Simulation summary

MACE-MPA-0 (machine-learned potential) gives Sc2S (space group P4/nmm, tetragonal) a volume of 20.4 Å³/atom.

HSE predicts that L10 TaIr (+0.5% axial strain in the [100] direction) has a calculated band gap of 0.00 eV.

MS-B86bl predicts that TaW2Ti (space group Pm, monoclinic) has a density of states within about 0.2 eV of the Fermi level of 1.020 states/eV per atom and a mean Fermi velocity of 4.073 10⁵ m/s.

HISS predicts that ordered In0.75Ga0.25Se0.75S0.25 (space group Cm, monoclinic) has a calculated smallest direct gap of 1.714 eV.

PBEsol+D3 gives ordered Ba0.5Ca0.5Te (space group P4/mmm, tetragonal) (at the lattice parameters of SrCaTe2) a calculated band gap of 1.31 eV.

GGA-PBEsol gives CrVO4-type GaPO4 (remark: without LO-TO splitting) a highest zone-center phonon frequency of 1143 cm-1.

GGA-PBEsol gives Pb2LaTaO6 (space group R-3, rhombohedral) a static dielectric constant of 135.9.

PET-OMat-S (machine-learned potential) predicts that MoAg (space group Amm2, orthorhombic) has a lowest optical phonon at the zone centre (negative if imaginary) of 71.63 cm⁻¹.

GGA-PBEsol predicts that Ni2Ag2Zn (space group I4/mmm) has a volume of 13.3 Å³/atom.

optPBE-vdW predicts that PtSSe (space group C2/m) (-1.2% biaxial strain in the (100) plane) has a lowest optical phonon at the zone centre (negative if imaginary) of 93.92 cm⁻¹.

r2SCAN+rVV10 predicts that Fe2Ga2S5 (space group P-3m1, trigonal) (remark: not the ground state) has a largest spin moment on one atom of 3.566 μB.

rev-vdW-DF2 predicts that ZrHfNbN3 (space group P3m1, trigonal) ((0001)-plane biaxial strain: -2.25%) has a density of states within about 0.2 eV of the Fermi level of 0.342 states/eV per atom and a mean in-plane stress, positive in tension of -10.42 GPa.

r²SCAN gives PbMgSnS3 (space group Imm2) a formation energy of -0.87 eV/atom.

r²SCAN gives CaZr2Pd2 (space group I4/mmm) a resistivity from phonons at 300 K (in the basal plane) of 25.67 μΩ cm, a resistivity from phonons at 300 K (along c) of 26.04 μΩ cm, an electron-phonon coupling constant λ of 0.193 and an electrons' mean free path at 300 K of 11.26 nm.

HSE predicts that ordered Cs0.5Rb0.5KAuSb (space group Pm, monoclinic) ((001)-plane biaxial strain: -1%) has a calculated smallest direct gap of 1.597 eV.

mBJ gives LuAgS2 (space group C2, monoclinic) a mean electron effective mass of 0.54 m_e.